Computed values

| formula | case | method | remark | ²H quadrupole coupling C_Q (eQV_zz/h) [MHz] | electric field gradient asymmetry parameter |
|---|---|---|---|---|---|
| a-In-Ga-O (cation ratio In:Ga = 1:5) | H atom (of a hydroxyl; nearest O at 0.987 and 1.87 Å; its O has Ga at 2.03 Å (which has 3 O), Ga at 2.05 Å (5 O), Ga at 2.18 Å (5 O)) at interstitial H (charge -1; as a hydroxyl; nearest metals Ga at 2.5 Å, Ga at 2.5 Å, Ga at 2.6 Å, Ga at 2.6 Å and Ga at 3.0 Å) | r2SCAN meta-GGA | such values missed their lab check, which had only other elements; a learned potential made the glass; metals trap two of the electrons, and in HSE06 such forms are almost never as stable as charge +1 | 0.229 | 0.02 |
| amorphous InGaZnO_x (In/Ga/Zn molar ratio 1/4/1) | H atom (of a hydroxyl; nearest O at 0.980 and 1.98 Å; its O has Ga at 1.91 Å (which has 5 O), Ga at 1.95 Å (5 O)) at interstitial H (charge -1; as a hydroxyl; nearest metals Ga at 2.4 Å, Ga at 2.6 Å, Zn at 2.7 Å, Ga at 2.8 Å and In at 3.0 Å) | LAK on r²SCAN geometries | such values missed their lab check, which had only other elements; a learned potential made the glass; it may ionize in a larger cell; metals trap two of the electrons, and in HSE06 such forms are almost never as stable as charge +1 | 0.249 | 0.07 |